Simulation summary

* gamma-GeSe4Sr2: DFT-r2SCAN E_form -1.51 eV atom⁻¹